{"formula": "CH3 adsorbed on Ru(10-11)", "case": "A = 0.93 nm²", "xc": "optB88-vdW//rev-vdW-DF2", "remark": "at best metastable in rev-vdW-DF2; a forced packing, past saturation", "E_ads per adsorbate at 11.9 nm⁻² (average, negative = bound) [eV]": -1.56, "E_ads per adsorbate at 13.0 nm⁻² (average, negative = bound) [eV]": -1.36}
{"formula": "AlCl adsorbed on Mo(110)", "case": "A = 1.12 nm²", "xc": "RPBE//rev-vdW-DF2", "remark": "not checked against measurements", "E_ads per adsorbate at 13.4 nm⁻² (average, negative = bound) [eV]": -1.45}
{"formula": "an adlayer of AlCl on Rh(211)", "case": "1.07 nm² cell", "xc": "optB88-vdW//rev-vdW-DF2", "remark": "not checked against measurements", "E_ads per adsorbate at 0.9 nm⁻² (average, negative = bound) [eV]": -3.96, "E_ads per adsorbate at 2.8 nm⁻² (average, negative = bound) [eV]": -3.94, "E_ads per adsorbate at 4.7 nm⁻² (average, negative = bound) [eV]": -3.82, "E_ads per adsorbate at 7.5 nm⁻² (average, negative = bound) [eV]": -3.74, "E_ads per adsorbate at 9.4 nm⁻² (average, negative = bound) [eV]": -3.64, "E_ads per adsorbate at 11.2 nm⁻² (average, negative = bound) [eV]": -3.37}